Calculated properties

Formula & System & Functional & Remark & Forward-switching intrinsic E_c, from the steepest gradient of the energy–polarization path [MV/cm] & Backward intrinsic coercive field (maximum-slope estimate from the switching path) [MV/cm] \\
\hline
indium-doped wurtzite Al0.83Sc0.17N (16.7% of cation sites) & zero stress, one Al32Sc8In8N48 SQS supercell, coherent switching path through the planar layered-hexagonal structure & r²SCAN & the same calculation in r2SCAN+rVV10 missed its lab check; real films switch at far lower fields & 27.0 & 27.7 \\
HfO2 in the polar orthorhombic Pca2_1 phase & 0% biaxially strained (001) film, homogeneous polarization reversal, O ions traversing the metal planes, Pbcm path & GGA-PBEsol & the same calculation in r2SCAN+rVV10 missed its lab check; real films switch at far lower fields & 18.1 & 18.1 \\
polar orthorhombic (Pca21) Hf0.5Zr0.5O2 with Ga on 6.25% of the cation sites and compensating vacancies on 1.56% of the O sites & (111) film at -1% biaxial strain, one quasi-random Hf15Zr15Ga2O63 cell, uniform polarization reversal with the polar and spacer layers swapping roles & DFT-LDA & the same calculation in r2SCAN+rVV10 missed its lab check; real films switch at far lower fields & 6.0 & 5.4 \\
silicon-doped wurtzite Al0.75Sc0.25N (12.5% of the cation sites) with 4.17% compensating cation vacancies & zero stress, one Al28Sc12Si6N48 SQS supercell, coherent switching path through the planar layered-hexagonal structure & r2SCAN+rVV10 & this method missed its lab check; real films switch at far lower fields & 20.7 & 21.4 \\
polar orthorhombic (Pca21) HfO2 with Co on 6.25% of the cation sites and compensating vacancies on 3.12% of the O sites & no applied stress, one quasirandom Hf30Co2O62 supercell, single-domain homogeneous reversal by way of the T phase (P4_2/nmc) & r2SCAN+rVV10 & this method missed its lab check; real films switch at far lower fields & 13.8 & 9.8 \\
wurtzite GaN with Er on 50% of the cation sites & stress-free, one quasi-random Ga24Er24N48 cell, uniform polarization reversal through the layered hexagonal structure & GGA-PBEsol & the same calculation in r2SCAN+rVV10 missed its lab check; real films switch at far lower fields & 11.6 & 12.0 \\
polar orthorhombic (Pca21) ZrO2 with Y on 6.25% of the cation sites and compensating vacancies on 1.56% of the O sites & (111) film at -1% biaxial strain, one quasi-random Zr30Y2O63 cell, uniform polarization reversal with oxygen crossing the cation planes, through Pbcm & r2SCAN+rVV10 & this method missed its lab check; real films switch at far lower fields & 15.0 & 13.5 \\
lutetium-doped wurtzite AlN (8.33% of cation sites) & (0001) epitaxial film, biaxial strain of +1%, alloy modelled by one Al44Lu4N48 SQS, spatially uniform P reversal passing through hexagonal BN-like layers & DFT-LDA & the same calculation in r2SCAN+rVV10 missed its lab check; real films switch at far lower fields & 29.2 & 29.2 \\